First-principles data

Calculations on Ti4IrNi3 (R-3m) (+0.8% biaxial strain in the (0001) plane) with r2SCAN yield an average volume per atom of 13.8 Å³/atom.